{"compound": "tetragonal Pd4RuSc5(110) surface", "space_group": "No. 123", "system": "4.6 Å film", "method": "r2SCAN+SOC", "density of states within about 0.2 eV of the Fermi energy [states/eV per atom]": 0.657}
{"compound": "orthorhombic Ru3V5", "space_group": "No. 65", "method": "TPSS", "theoretical band gap [eV]": 0.00}